Simulation summary

vdW-DF-C09 predicts that RhSeSO8 [Cm] (at 4 GPa) has a maximum site-projected spin moment of 0.502 μ_B.
LDA predicts that CrBiI6 [C2] has a magnetic moment of 0.38 μB/atom.
HISS gives In2Ga2As3Sb [P3m1] a lowest optical phonon frequency at Γ (imaginary shown as negative) of 41.38 cm⁻¹.
PBEsol gives SnSr3S4 [Pm-3m] an electron band mass of 0.11 m₀.